Simulation summary

K₇O₂I₃ (Cmmm) | r²SCAN+rVV10 | electron DOS effective mass 0.37 m_0 | effective DOS Nc (T = 300 K) 5.7e+18 cm^-3 | energy difference between the first and second conduction bands 0.62 eV | hole effective mass mh* 1.9 m_0 | effective hole mass for density of states calculations 3.5 m_0 | effective DOS Nv (T = 300 K) 1.6e+20 cm^-3
NbSbO₄ (P1̄) | r²SCAN | electron DOS effective mass 6.8 m_0 | effective DOS Nc (T = 300 K) 4.4e+20 cm^-3 | energy difference between the first and second conduction bands 0.01 eV | hole effective mass mh* 1.8 m_0 | effective hole mass for density of states calculations 2.0 m_0 | effective DOS Nv (T = 300 K) 7e+19 cm^-3